Ge(111) covered by 1 ML H (one per top Ge atom), etch step (*Ge)GeH3 + H(g) → *Ge• + GeH4(g) (H• breaking the last Ge-Ge back bond), 1.25 nm² supercell by rev-vdW-DF2//r2SCAN+rVV10 (remark: not checked against measurements) → ΔE (separated reactants → separated products) -1.20 eV, reaction energy from the separated reactants to the adsorbed products, before desorption -1.37 eV, ΔE_des of the gaseous product 0.17 eV
monoclinic zirconium(IV) oxide (#14), vacant O site complexed with Ca substituting for Zr, charge -1, spin 1/2, on the O site with 3 Zr at a mean 2.09 Å, about C1 symmetry, nucleus: Zr with 6 O at 2.04 to 2.26 Å, with the most spin by DD-PBE0 on HSE06 geometries (remark: hardly checked against measurements for such a metal; the orbital term is left out, and may be large; the isotropic part lacks core polarization) → anisotropic component (A∥ − A_iso)/2 of the ⁹¹Zr hyperfine tensor -16.0 MHz
tetragonal niobium trialuminide (#139), vacancy-assisted Zr migration, Al-site substitutional–vacancy pair, vacancy also on the Al site by optB86b-vdW on r2SCAN geometries (remark: not checked against measurements; activation energies built on it missed their lab check) → barrier to migration parallel to the (001) plane 1.28 eV, Em (3D), upper bound 1.73 eV, peak energy of the highest impurity–vacancy exchange step, measured from the most strongly bound impurity–vacancy pair 1.28 eV
cubic yttrium sesquioxide, Ge substituting for Y complexed with Ge substituting for Y, charge -1, spin 1/2, on the Y site with 6 O at a mean 2.28 Å and the Y site with 6 O at a mean 2.28 Å, about C1 symmetry, nucleus: O with 3 Y at 2.15 to 2.24 Å, 2.86 Å from the atom with the most spin by HSE06 (remark: this charge is never the stable one) → site-projected net spin of p character (PAW sphere) 0.070 electrons
reaction Al(Me-amd)I2* → Al(Me-amd)I* + I* on Al-terminated NiAl(100), Me-amd: N,N'-dimethylacetamidinate by r2SCAN+rVV10//rev-vdW-DF2 (remark: the same calculation in rev-vdW-DF2 missed its lab check; a bond is so stretched that an adsorbate may be little more than its pieces; close to its periodic image, so may depend on the cell's size; no saddle was found on the path) → ΔE_max of the proposed path vs. adsorbed reactant 0.16 eV
α-cristobalite SiO2(101) slab bearing 4.9 single silanols (≡Si-OH) per square nanometer of surface, band of the torsion of OH bonded to Hf (one mode per cell) at the reacting site after the step O-HfCl(OH)2* + H2O → O-Hf(OH)3* + HCl (earlier: HfCl4 binds at O-H and loses Cl as HCl, then H2O replaces the grafted group's Cl with OH, releasing HCl (twice)), 1.6 nm² surface cell by GGA-PBEsol (remark: such values missed their lab check in r2SCAN+rVV10; the product may have lower forms; less sure, as it couples to atoms that were held) → harmonic frequency ω 439 cm^-1
an adatom of Ti on free-standing monolayer MoS2 (2H) under 2% biaxial compression by HSE06 (remark: the same atoms are lower as another defect; not checked against measurements) → E_f (q = 0) vs. hcp Ti 2.47 eV
P21/c ZrO2 with 6.25% of the cations replaced by La, charge-balanced by O vacancies at 1.56% site concentration, -1% biaxial strain relative to the polar phase's (001) plane, lowest-energy orientation for this phase, one Zr30La2O63 SQS cell by GGA-PBEsol (remark: not checked against measurements) → energy relative to the polar orthorhombic Pca2_1 film -18.0 meV per formula unit
reaction AlH2(hfac)* → AlH(hfac)* + H* on Al/Cu-terminated η2-CuAl(001) (axes b < c < a), hfac: hexafluoroacetylacetonate by optB88-vdW//rev-vdW-DF2 (remark: this method puts whole depositions too far uphill) → reaction energy relative to isolated adsorbed species, without coadsorbate interactions 0.02 eV
adsorbate-free Ru(0001), band of the skeletal bend at N bonded to two C and Ru (mixed with the skeletal bend at Ru bonded to N and 9 Ru; one mode per cell) at the reacting site after the step SiH3(NiPr2) → SiH3* + NiPr2*, 1.0 nm² surface cell by r2SCAN+rVV10 (remark: the product may have lower forms) → proportion of the band due to the named motion 64 %
amorphous mixed oxide of indium, gallium and zinc in the atomic proportions 4:2:3, O atom (bonded to 1 In and 2 Ga; 2.60 Å from the defect) at an O vacancy with one H 3.7 Å away (charge -1; as H on metal; the missing O was bonded to 1 In, 1 Ga and 2 Zn; the metals nearest to the vacant site are Zn at 1.6 Å, In at 2.0 Å, In at 2.2 Å, Zn at 2.3 Å and Ga at 3.0 Å) by r²SCAN (remark: such values missed their lab check; a learned potential made the glass; it may ionize in a larger cell; metals trap two of the electrons, and in HSE06 such forms are almost never as stable as charge +1) → ¹⁷O quadrupolar coupling constant C_Q 5.12 MHz, asymmetry parameter of the nuclear quadrupole interaction 0.39
amorphous ternary oxide containing indium and gallium in a mole ratio of 1 to 1, O atom (bonded to 1 In and 2 Ga; 2.72 Å from the defect) at an O vacancy holding two H (charge 0; as two H on metals; the missing O was bonded to 2 In and 1 Ga; nearest metals Ga at 1.7 Å, In at 2.2 Å, In at 2.2 Å, In at 3.6 Å and Ga at 3.7 Å) by r²SCAN (remark: not checked against measurements; a learned potential made the glass; with the core hole its sign may differ) → initial-state O 1s core-level shift (CLS) from the mean O binding energy in the defect-free film -0.27 eV, O 1s binding energy shift without final-state effects, relative to the same atom in the absence of the defect -0.22 eV
antiferrodistortive strontium titanium trioxide, Co substituting for Ti, charge -1, spin 2, about C1 symmetry, nucleus: Ti with 6 O at 1.84 to 2.04 Å, 3.87 Å from the atom with the most spin, mean of 3 alike by DD-PBE0 on HSE06 geometries (remark: not checked against measurements; the ground state is unsure; some of the distortion may be the host's own) → ⁴⁷Ti QCC -10.5 MHz
hydroxylated α-Al2O3(0001) (15.3 bridging OH/nm²), band of the antisymmetric N-C stretch of CH3 bonded to N (mixed with the bend of OH bonded to two Al; rock of CH3 bonded to N; one mode per cell) at the reacting site before the step O-H* + O-SiMe2(NMe2)* → (O)2SiMe2* + HNMe2 (earlier: SiMe2(NMe2)2 binds at O-H and loses NMe2 as HNMe2), 1.4 nm² surface cell by GGA-PBEsol (remark: not checked against measurements; rough, from few k-points) → IR intensity per cell summed over both in-plane directions 180 km/mol
amorphous ternary oxide containing gallium and zinc in a mole ratio of 1 to 2, Zn atom (bonded to 4 O; 3.55 Å from the defect) at an O vacancy holding two H (charge +2; as one H on metal and a hydroxyl; the missing O was bonded to 1 Ga and 3 Zn; nearest metals Zn at 1.7 Å, Zn at 2.0 Å, Zn at 2.9 Å, Ga at 3.0 Å and Zn at 3.1 Å) by LAK on r2SCAN geometries (remark: such values missed their lab check; a learned potential made the glass; includes a lasting rearrangement of the glass) → ⁶⁷Zn C_Q -42.3 MHz
homogeneous gas reaction in which MoHF5 and SiH4 swap ligands to yield MoH2F4 and SiH3F by transition-state theory with Eckart tunneling on ωB97M-V//ωB97X-D3(BJ) (remark: not checked against measurements; a lower saddle may exist) → log10 of the per-collision reaction probability at 100 °C in the high-pressure limit -12.5, log10 of the per-collision reaction probability at 200 °C in the high-pressure limit -10.7, log10 of the per-collision reaction probability at 300 °C in the high-pressure limit -9.5, log10 of the per-collision reaction probability at 400 °C in the high-pressure limit -8.7
gas-phase dissociative electron attachment e⁻ + CrO2(NMe2)2 → CrO2(NMe2)⁻ + NMe2 by ωB97M-V//ωB97X-D3(BJ) (remark: not checked against measurements; the double hybrid and the other functionals disagree) → thermodynamic threshold energy at 0 K -0.06 eV
adsorbate-free Ir(111), C atom (bonded to 3 H and C) of intact adsorbed (1,3-cyclohexadiene)(methylcyclopentadienyl)iridium, coverage 0.98 × 10¹⁴ cm⁻² by RPBE ΔSCF on r2SCAN+rVV10 geometries (remark: not checked against measurements; partly dissociated, with a bond stretched by over 18%) → core-level C 1s binding-energy shift (relative to C bonded to 3 H and C in gaseous Ir(MeCp)(chd), after adding the adsorbate-free surface's work function) -0.92 eV
tetragonal Nb4N3 (#139), B interstitial, most stable position, B coordination: 6 Nb by r²SCAN (remark: rough, from a coarse k-mesh) → relaxation volume 5.4 Å^3
conversion of the adsorbates Al(CH3CH(CH2)CH3)3F and RuF4 into the adsorbates Al(CH3CH(CH2)CH3)2F and Ru(CH3CH(CH2)CH3)F4 on RuAl(110) terminated by a mixed Al–Ru layer by optB88-vdW//rev-vdW-DF2 (remark: this method puts whole depositions too far uphill) → reaction energy relative to isolated adsorbed species, without coadsorbate interactions -0.42 eV
3C-SiC:Se (F-43m, [Se] = 3.0×10²¹ cm⁻³, 6.25% of C sites), neutral dopants arranged periodically, fixed undoped r2SCAN cell, without spin-orbit interaction by r²SCAN (remark: the same calculation in HSE06 missed its lab check; the Fermi level is uncertain) → EF − EV 2.679 eV
amorphous GeSe2 network, one Kr atom, at one cell's bottleneck, in a ring of 10 Ge and 10 Se atoms, centred 2.55 Å from the nearest atom of the undisturbed glass, closest contact Kr to Se 3.10 Å by r2SCAN+rVV10 (remark: not checked against measurements; a learned potential made the glass) → ETS − E_gas for permeation (TS: highest point of the easiest path through the glass, gas: free-gas reference state) 0.67 eV, diffusion barrier (highest point on the lowest-barrier path through the glass, relative to the lowest-energy site) 0.85 eV, ΔE_ZPE for the barrier to permeation 0.01 eV
gas-phase dissociative electron attachment e⁻ + Pt(CO)2(NCMe) → Pt(CO)2⁻ + MeCN, NCMe: acetonitrile by PBE0-D3(BJ)//ωB97X-D3(BJ) (remark: not checked against measurements) → thermodynamic threshold energy at 0 K -0.52 eV
diamond(100)-(2×1), with one H on each dimer atom, after adsorbing 2.0 O per nm², 1.01 nm² cell by r2SCAN+rVV10 (remark: a rebuilt layer, which a real surface needn't reach; from a provisional projection) → mean ICOHP in the starting surface of the carbon–carbon back bonds that remain intact, surface C subsequently bonded to 1 added O -10.40 eV, mean ICOHP of the intact C–C back bonds after modification, for surface C bonded to 1 added O -10.47 eV
clean (110) surface of tungsten, one impact of a neutral 50 eV Ar atom, incidence: normal, impact parameters: 1.57 Å and 1.69 Å (two first-layer W atoms), slab temperature: 0 K, depth origin: topmost host atom, positive downward by r2SCAN molecular dynamics (remark: one trajectory, not a mean) → kinetic energy of the substrate at t = 108.4 fs 13.72 eV, kinetic energy of the substrate at t = 153 fs 6.87 eV, kinetic energy of the substrate at t = 655.4 fs 7.25 eV
diffusion of the pair of substitutional Cu and a vacancy on Ti sites along the Σ17 (410)[001] symmetric tilt grain boundary in rock-salt TiN by RPBE (remark: not checked against measurements) → migration energy along [001] 2.83 eV, migration energy along [1-40] 3.25 eV, migration barrier along the easiest direction, referenced to bulk 0.21 eV, migration barrier in the easiest direction minus the bulk's, plus the segregation energy -1.32 eV
the aqueous cleavage of the Hf-O bond of HfF3-OSi(OH)3 (a cluster model of a silicate of Hf) by H3PO4, 3 further explicit waters, etchant at 1 mol/L, a path on which the metal first binds the new group by r2SCAN-D4/SMD//B3LYP-D4 (remark: this method missed its lab check; includes the metal's uptake of water; the metal may hold too few waters; forms with a further bridge, which can be much lower, were left out) → Gibbs energy of activation Δ‡G for TS1 measured from the isolated reactants (formation of the Hf-O bond, 25 °C) -51.0 kJ mol⁻¹, G_rel of the 1st intermediate (intact bond, new metal-bound group other than H2O, T = 25 °C, referenced to separated reactants) -63.4 kJ mol⁻¹
aqueous [Cd(C2H3O2)2(H2O)3], distorted octahedral, singlet, ligand bound by 3 carboxyl O; ligand, in any protonation state: acetate by ωB97M-V/SMD//B3LYP-D4 with no outer waters → net atomic charge of cadmium from intrinsic atomic orbitals 1.55 e, mean intrinsic atomic orbital charge per acetate ligand -0.81 e, IAO charge per coordinated H2O (avg.) 0.02 e, IAO charge on the most positive H 0.430 e
isolated slab with 6 metal-atom layers built from bulk P21/c Hf0.5Zr0.5O2 in the (-111) orientation, Hf and Zr in alternate planes, with 2 H2O taken up on each face, doped with 1 Ge for Hf per 44 Å² cell, dopants in the second cation layer at the face with the higher vacuum level before doping by r2SCAN+rVV10 (remark: this method missed its lab check) → Ge segregation energy relative to the film center, negative when favorable -0.138 eV per Ge
amorphous ternary oxide containing indium and gallium in a mole ratio of 2 to 1, O atom (bonded to 2 In and 1 Ga; 2.96 Å from the defect) at an O vacancy holding two H (charge +2; as one H on metal and a hydroxyl; the missing O was bonded to 2 In and 1 Ga; nearest metals Ga at 1.9 Å, In at 2.2 Å, In at 2.2 Å, In at 3.4 Å and In at 3.7 Å) by r²SCAN (remark: not checked against measurements; a learned potential made the glass; without the cell's charged background, about 0.2 eV higher per unit of positive charge; with the core hole its sign may differ) → initial-state O 1s core-level shift (CLS) from the mean O binding energy in the defect-free film 0.03 eV, O 1s binding energy shift without final-state effects, relative to the same atom in the absence of the defect 0.09 eV
β-Si3N4 (P63/m), Ge on Si's site next to Mg on Si's site, charge -1, Cs symmetry by PBEsol at r2SCAN's lattice → average distance between the defect Mg atom and 4 neighboring N atoms 1.933 angstrom
palladium substituted for aluminum at the (112)[1-10] symmetrical tilt grain boundary in theta-CuAl2, 0.83 nm² per solute atom by RPBE (remark: not checked against measurements; the fracture surfaces are metastable) → Rice-Wang change in work of separation per solute atom, solute at its most stable site on either fracture surface (negative if embrittling) -0.17 eV